1. Cu6SeS5 [P3m1]: r2SCAN electronic density of states near the Fermi level (within about 0.4 eV) 0.323 states/eV per atom
2. Al2InP2As [P3m1]: HSE06 calculated widest gap in the density of states around E_F 2.284 eV, calculated energy separation between the highest filled and lowest empty states 2.284 eV